Formula	Space group	Case	Theory	Remark	Result
trigonal Ti3Si5C8	No. 156	-	rev-vdW-DF2	-	volume 11.5 Å³ per atom
monoclinic Ag2Zn2F7	No. 12	-	HSE06	-	computed band gap 0.00 eV
trigonal MnNiCl6	No. 162	-	vdW-DF-cx	doubtful	mean electron effective mass 2.54 electron masses
K4NiO4	C2/m	-	SCAN+rVV10	doubtful: it includes the strain energy of another functional's geometry	formation energy -1.34 eV per atom
ZrVN2	P3m1	+1% biaxial strain in the (0001) plane	GGA-PBEsol	-	volume 10.2 Å³ per atom
Mg2Hf4CN	P-3m1	-	PET-OMAD-S (machine-learned potential)	-	bulk modulus 97 GPa
Zr2CdC	P63/mmc	-	HSE06	-	density of states within about 0.2 eV of the Fermi level 0.447 states/eV per atom
tetragonal ZrNbAg12Sb2	No. 139	-	GGA-PBEsol	-	elastic constant C33 134.3 GPa; elastic constant C44 39.84 GPa; Poisson's ratio (Hill average) 0.407
tetragonal LaPt3Ge	No. 99	-	HSE06	-	lowest optical phonon at the zone centre (negative if imaginary) 60.10 cm⁻¹
tetragonal TiRu2Ni	No. 123	on the lattice of WRu2Ni	r²SCAN	-	computed band gap 0.00 eV
Ru4Nb3C6	R-3m	-	r²SCAN	-	density 8.399 g/cm³; mean distance to the nearest neighbour 2.079 Å; lattice constant a 3.218 Å; lattice constant c 49.92 Å; mean distance from the Ru site to its first shell of neighbours 1.983 Å
rhombohedral LiTiPb2O6	No. 146	-	GGA-PBEsol	without LO-TO splitting	highest zone-center phonon frequency 630 cm⁻¹